Simulation summary

Crystal; Space group; System; Functional; Remark; Conduction band minimum below the vacuum level [eV]
NbLa3O7 (110) surface; Cmcm, orthorhombic; top layer a half-occupied layer of O, then 3 O, from the bulk band edges; HSE06; -; 2.6
ZnBa2N2 (101) surface; I4/mmm, tetragonal; top layer Ba, then N, from the bulk band edges; HSE06; The ionisation energy lies outside the usual range, so it may be wrong; 0.7